Computed values

| Compound | Space group | Case | Method | Remark | Result |
|---|---|---|---|---|---|
| Bi2SnSe4 | R-3m | - | r²SCAN+rVV10 | - | vibrational Helmholtz free energy at 50 K 17 meV atom⁻¹; vibrational Helmholtz free energy at 100 K 9 meV atom⁻¹; vibrational Helmholtz free energy at 200 K -21 meV atom⁻¹; vibrational Helmholtz free energy at 298 K -64 meV atom⁻¹; vibrational Helmholtz free energy at 600 K -238 meV atom⁻¹; vibrational Helmholtz free energy at 1000 K -529 meV atom⁻¹ |
| Mn2Fe(CN)6 | P-31m | at 300 K | r²SCAN | - | upper cut-off frequency enclosing 50% of the integrated spectral thermal conductivity κ(ω) for 100 nm grains 71 cm-1; upper cut-off frequency enclosing 90% of the integrated spectral thermal conductivity κ(ω) for 100 nm grains 160 cm-1 |
| Zn3InAlSe6 | R3 | - | r²SCAN+rVV10 | without LO-TO splitting | highest optical phonon frequency at Γ 363 cm-1 |
| Y4Rh7Sn6 | Im-3m | - | PBEsol + SOC | - | T_c (μ* = 0.10) 0.16 K; T_c (μ* = 0.16) 0.00 K |
| VO2F | Cc | - | r²SCAN | - | wavenumber of the most intense infrared band 611 cm-1; integrated intensity of the strongest infrared absorption band 1331 km/mol; sum of infrared (IR) band intensities 6776 km/mol; ω_LO,max 1049 cm-1 |
| Ba2Cu3P4 | Ibam | holes | HSE06 + SOC | - | S (300 K, doping 1e+18 cm⁻³) -2 μV/K; S (300 K, doping 1e+19 cm⁻³) -2 μV/K; S (300 K, doping 1e+20 cm⁻³) -3 μV/K; S (300 K, doping 1e+21 cm⁻³) -11 μV/K |
| CuMg2GaS4 | I-42m | - | r²SCAN | - | wavenumber of the most intense Raman band 279 cm-1; area fraction of the most intense Raman line in per cent 39; absolute Raman efficiency of the dominant peak 1200 ×10⁻⁹ per cm per sr; summed Raman efficiency ΣS_i (all peaks) 3100 ×10⁻⁹ per cm per sr; ⟨ε_∞⟩ 5.21 |
| LaAsO3 | P21/c | - | HSE06 | - | ion-clamped dielectric constant 3.99; refractive index 2.00; double refraction 0.081; reflectance R (hν < E_g) 0.111; electronic polarizability 9.03 Å³ per formula unit |